hexagonal AlGaIn2O6 (P-6m2, no. 187), biaxial ε∥ = +1%, (11-20) plane by WC -> calculated VBM–CBM gap 1.69 eV